compound & symmetry & functional & result \\
\hline
TlYbBr3 & Pm-3m & HSE & Poisson's ratio (Voigt–Reuss–Hill average) 0.294 \\
MgZr3C & Pm-3m & r²SCAN & Poisson's ratio (Voigt–Reuss–Hill average) 0.210; isotropic aggregate V$_{P}$ 6.798 km/s; transverse acoustic velocity v$_{T}$ in polycrystalline form 4.120 km/s; Debye temperature derived from elastic moduli 504.3 K \\